{"formula": "Sc3SbTe2", "sg": "Immm", "xc": "r2SCAN+rVV10", "elastic constant C11 [GPa]": 114, "elastic constant C12 [GPa]": 23.4, "elastic constant C13 [GPa]": 65.9, "elastic constant C22 [GPa]": 172, "elastic constant C23 [GPa]": 24.5, "elastic constant C33 [GPa]": 111}
{"formula": "CaWB4", "sg": "Pbam", "xc": "r²SCAN", "ΔEf [eV per atom]": -0.38}
{"formula": "TcOF₂", "sg": "Pnna", "xc": "r²SCAN", "energy above hull (E_hull) [meV per atom]": 76, "cohesive energy Ec [eV per atom]": 4.77, "mass density [g cm⁻³]": 4.47}
{"formula": "Sr2MnAsO6", "sg": "I4/m", "xc": "r2SCAN+U", "hydrostatic pressure coefficient of the energy gap [meV/GPa]": -46.0, "calculated derivative of the band gap with respect to ln V [eV]": 7.03, "log-log slope of magnetic moment versus volume": 0.18, "modulus of hydrostatic compression [GPa]": 153}